First-principles data

When hexagonal CdTe (-1.6% biaxial strain in the (10-10) plane) is calculated with r²SCAN, the hole eff. mass (directional harmonic avg.) is 0.259 m_0, the strain energy per atom is 3.761 meV/atom and the avg. in-plane stress (+ = tension) is -0.984 GPa. When unstrained CdTe (F-43m) is measured, the hole mass is 0.63 m_e.

We ran r²SCAN on CrRbTe2O8 (space group P-3, trigonal) (remark: doubtful) and found that its hole eff. mass (directional harmonic avg.) is 8.499 m_0.

When RuPbO3 (space group P2_1/m, monoclinic) (at 2 GPa) is calculated with r2SCAN+D3(BJ), the hole eff. mass (directional harmonic avg.) is 0.561 m_0.

We ran r²SCAN on K2TeCl4I2 (space group I4/m, tetragonal) and found that its hole eff. mass (directional harmonic avg.) is 1.442 m_0, its Voigt–Reuss–Hill shear modulus is 5.02 GPa, its Hill Young's modulus EH is 12.95 GPa, its elastic stiffness coefficient c11 is 15.32 GPa and its elastic stiffness coefficient c12 is 3.76 GPa.

When WPbO4 (space group P213) is calculated with r2SCAN+rVV10, the hole eff. mass (directional harmonic avg.) is 4.215 m_0.

We ran r²SCAN on Ga2In2S5Se (space group C2, monoclinic) and found that its hole eff. mass (directional harmonic avg.) is 0.717 m_0, its Voigt–Reuss–Hill shear modulus is 25.82 GPa, its Hill Young's modulus EH is 70.33 GPa, its Poisson's ratio from the Hill-averaged bulk and shear moduli is 0.362 and its longitudinal sound velocity vl (polycrystalline) is 4.955 km/s.

We ran mBEEF on Na2CsAs (space group R-3m, rhombohedral) and found that its hole eff. mass (directional harmonic avg.) is 0.426 m_0.

When Ta2SnO6 (space group C2/c) is calculated with PBEsol, the hole eff. mass (directional harmonic avg.) is 1.070 m_0.

When C6H8Te4 (space group P1) (at 4 GPa) is calculated with r2SCAN+rVV10, the hole eff. mass (directional harmonic avg.) is 0.875 m_0.

We ran r²SCAN on Sn2GeSe6 (space group R-3) and found that its hole eff. mass (directional harmonic avg.) is 0.403 m_0.

We ran PBEsol on ScGe3O6H3 (space group R3m) and found that its hole eff. mass (directional harmonic avg.) is 3.534 m_0.

We ran r²SCAN on ZnCdMgSe3 (space group P6_3mc, hexagonal) (at 1.5 GPa) and found that its hole eff. mass (directional harmonic avg.) is 0.514 m_0 and its median energy of optical transitions is 6.076 eV.

When C26H8Br2F14N2O4 (space group P-1) (at 2 GPa) is calculated with r2SCAN+D3(BJ) (remark: doubtful), the hole eff. mass (directional harmonic avg.) is 4.838 m_0.

When GaInCdGeN4 (space group I-4, tetragonal) (-2% uniaxial strain along [100]) is calculated with r²SCAN, the hole eff. mass (directional harmonic avg.) is 0.283 m_0, the strain energy per atom is 2.248 meV/atom and the axial stress under uniaxial loading (tensile positive) is -2.561 GPa.

When cubic perovskite CaRbH3 is calculated with r²SCAN, the hole eff. mass (directional harmonic avg.) is 1.638 m_0.

We ran mTASK on SiCl3At (space group Pmn21) (on the lattice of SiBr3At) (remark: doubtful) and found that its hole eff. mass (directional harmonic avg.) is 5.973 m_0.